DFT results

Formula, Symmetry, System, Method, Result
iron scandium oxide (FeScO3), R32, pressurized to 4 GPa, CHGNet 0.3.0 (machine-learned potential), average volume per atom 11.0 Å³ per atom
orthorhombic silicon(IV) sulfide, -, -2.25% [010] uniaxial strain, HSE, calculated bandgap 3.73 eV